DFT results

Crystal & Symmetry & Case & Theory & Computed band gap E_g [eV] \\
\hline
GeSi₂O₆ & I4̄2d & - & an optimally tuned hybrid with spin-orbit coupling & 9.4 \\
Mg₂Au₂Ga & P3̄m1 & - & r2SCAN & 0.0 \\
RbBiClF₆ & Cm & start: HSE06 & GW (G₀W₀@HSE06) & 6.3 \\
ThCoSi₂ & Cmcm & - & r2SCAN & 0.0 \\
Lu₂HgTe₄ & Fd3̄m & - & HSE06 & 0.0 \\
Ta₉C₈S₂ & R3̄m & - & r²SCAN+rVV10 & 0.0 \\
YCu₂C₂ & I4/mmm & - & r2SCAN & 0.0 \\
NpCo2Si2 & I4/mmm & - & r2SCAN & 0.0 \\
ordered Hf₀.₅Zr₀.₅O₂ & P2₁ & - & HSE06 & 5.3 \\
Ca3ReN3 & P63/m & - & HSE06 & 0.0 \\
TlCd₂SbTe₄ & R3̄m & - & HSE06 & 1.0 \\
Co5Se4I2 & P-3m1 & - & HSE06 & 0.0 \\